Computed values

Compound	Space group	System	Functional	Remark	Result
TaReS2Te2	P-6m2	-	DFT-PBE	-	density of states within about 0.2 eV of the Fermi level 1.039 states/eV per atom
CuScSn2O6	Pmm2	-	DFT (r2SCAN)	doubtful	density of states within about 0.2 eV of the Fermi level 0.107 states/eV per atom
CoSBr	-	ultrathin sheet	DFT-PBE	doubtful	density of states within about 0.2 eV of the Fermi level 0.275 states/eV per atom
monoclinic Al6Sn	C2/m, no. 12	-	revPBE+D3(BJ)	doubtful: the k-mesh, or the interpolation on it, may be too coarse	density of states within about 0.2 eV of the Fermi level 0.433 states/eV per atom
tetragonal Mo4W2TaTi	P4/mmm, no. 123	-	DFT (LDA)	-	density of states within about 0.2 eV of the Fermi level 0.560 states/eV per atom; shear modulus (Hill average) 114.1 GPa; Young's modulus (Hill average) 301.2 GPa; elastic constant C11 419.8 GPa; elastic constant C12 230.8 GPa; elastic constant C13 181.3 GPa
trigonal Cu3Ni4Co3	P3m1, no. 156	-3% biaxial (0001) strain at constant perpendicular cell length	DFT (r2SCAN)	-	density of states within about 0.2 eV of the Fermi level 0.698 states/eV per atom; spin polarisation near the Fermi level -57.74 %; largest spin moment on one atom 1.972 μB
hexagonal Li6CSe	P-6m2, no. 187	external pressure of 3 GPa	DFT-PBE	-	density of states within about 0.2 eV of the Fermi level 0.105 states/eV per atom
RbB2C6	Amm2	-	PW91	-	density of states within about 0.2 eV of the Fermi level 0.231 states/eV per atom
trigonal Ti3S2Se4	P3m1, no. 156	-	PBE+D3(BJ)	-	density of states within about 0.2 eV of the Fermi level 0.291 states/eV per atom
HfTe2	-	ultrathin sheet	DFT-PBE	-	density of states within about 0.2 eV of the Fermi level 0.225 states/eV per atom
SnSeTe	-	ultrathin sheet, with the lattice vectors of WSeTe	DFT-PBEsol	doubtful	density of states within about 0.2 eV of the Fermi level 0.489 states/eV per atom
InBAsSb	Pmm2	-	RPBE	-	density of states within about 0.2 eV of the Fermi level 0.477 states/eV per atom; mean Fermi velocity 6.189 10⁵ m/s